Aea2 Si2CN4(100) on I-42d AgInSe2(110) by r2SCAN+rVV10 => work of separation 0.804 J/m², shortest distance across 1.89 Å, interface dipole 0.718 eV
Pd (001) on top of CaF₂ (110) by r2SCAN+rVV10 (remark: this method failed a lab check: a work of adhesion's change between two substrates) => work of separation 0.690 J/m², work of adhesion (at most twice the metal's surface energy) 0.690 J/m², contact angle 132 degrees
F-43m TaRuSb(110) on F-43m InP(110) by r2SCAN+rVV10 => work of separation 2.23 J/m², shortest distance across 2.35 Å, interface dipole 0.253 eV
tetragonal ZrO₂ (100)/tetragonal InGaSb₂ (100) [zincblende (110)] stack by r2SCAN+rVV10 => work of separation 0.886 J/m², shortest distance across 1.83 Å, interface dipole -1.43 eV